DFT results

Compound  Symmetry  Case  Theory  Remark  Result
aqueous conversion of [La(C2HO4)(H2O)7]²⁺ (capped square antiprismatic, singlet, ligand bound by 2 carboxyl O, protonated at carboxyl O) to [La(C2HO4)(H2O)8]²⁺ (capped square antiprismatic, singlet, ligand bound by 1 carboxyl O, protonated at carboxyl O)  -  balanced by liquid water; ligand, in any protonation state: oxalate  LC-ωPBE-D3(BJ)/SMD//B3LYP-D4 with no outer waters  not checked against measurements  standard Gibbs energy change at 25 °C 12.9 kJ/mol
α-Al2O3  R-3c  interstitial Mo, net spin 2 μB at charge +2 and 1 μB at charge +1  hybrid DFT (HSE06)  such values missed their lab check  emission width at 0 K (electron capture at charge +2) 0.74 eV; emission width at 0 K (hole capture at charge +1) 0.75 eV
Al3Ti  I4/mmm  antisite disorder, D022 structure, long-range order parameter 0.50, where 1 is ordered and 0 random, begun with parallel moments  DFT (PBEsol)  a cell changed shape, which a film might not allow; relaxed without spin  density 3.36 g/cm³; volume change from the perfect crystal with as many sites (uncertain by 0.5 points or more) 2.2 %
YF$_{3}$(010) with an extra YF$_{3}$ formula unit  -  reaction Y* + F* + Hhfac(g) → Y(hfac)* + HF(g) at the added Y atom (originally bonded to 6 F), surface area of 1.66 nm² per cell  r2SCAN+rVV10  not checked against measurements  reaction energy of the ligand's uptake -0.57 eV
bilayer of a-SiO$_{2}$ on top of a-InGaZnO$_{4}$  -  O vacancy with added NH (charge 0; 1.6 Å into the amorphous InGaZnO4 from the interface; nearest its centre are H at 0.5 Å, N at 0.5 Å and In at 2.3 Å) in a stack  PBEsol on HSE06 geometries  atoms' shifts narrowly missed their lab check; one small model of the interface  initial-state Zn 2p binding-energy shift caused by the defect (mean over 2 atoms 3.6 Å from the defect's centre) 0.03 eV
4H-SiC  -  defect pair of a substitutional boron impurity at the silicon site and a substitutional magnesium impurity at the silicon site (BSi–MgSi), 4H polytype, charge -2, C1 symmetry, local vibrational mode: the 2nd highest of 3, in a phonon gap  HSE06 at r2SCAN's lattice  its lab check passed, but had no case like this  harmonic wavenumber 690 cm-1
Al$_{2}$SiO$_{5}$-covered GaN(0001)  -  N atom (bonded to 1 Si at 1.89 Å and 3 Ga at 1.97 to 1.98 Å; bonded to the added Si; 1.6 Å into the GaN from the interface at the Ga face (0001) of GaN) at a Ga dangling bond (backed by three N) with Si in place of the Ga (charge 0; 0.7 Å into the GaN from the interface at the Ga face (0001) of GaN) in a stack  r2SCAN ΔSCF on HSE06 geometries  atoms' shifts narrowly missed their lab check; one small model of the interface  core-level N 1s binding-energy shift (relative to the mean line inside the GaN without the defect) 0.12 eV
pristine β-Si$_{3}$N$_{4}$(0001)  -  Cl atom (in Cl4Si2; bonded to Si, and to Si of the surface; Cl-Si 2.22 Å, Cl-surface Si 2.33 Å) of reacted Si2Cl6 (split into Cl4Si2 (on N and Si) and 2 × Cl (on Si)), adsorbed at an areal density of 0.67/nm²  PBEsol ΔSCF on r2SCAN+rVV10 geometries  its lab check passed, but had no case like this; the surface is metastable, as it has a lower form; other products may be lower  core-level Cl 2p3/2 binding energy (from the vacuum level of the adsorbate-free surface, calibrated to one measured line) 206.00 eV